DFT results

| Formula | System | Method | Remark | Initial-state part of the Sb 3d5/2 shift (relative to Sb bonded to 3 Si in gaseous Sb(SiMe3)3) [eV] |
|---|---|---|---|---|
| (101) face of alpha-cristobalite SiO2 carrying 4.9 hydroxyls per square nanometre as single silanols | Sb atom (in C10H28GeO2SbSi2; bonded to 2 Si and Ge) of the adsorbed product of the step O-Ge(OEt)3* + Sb(SiMe3)3 → O-Ge(OEt)2(Sb(SiMe3)2)* + SiMe3(OEt) (earlier: Ge(OEt)4 binds at O-H and loses OEt as EtOH), 0.61 nm⁻² coverage | r2SCAN ΔSCF on r2SCAN+rVV10 geometries | not checked against measurements; the product may have lower forms | 1.62 |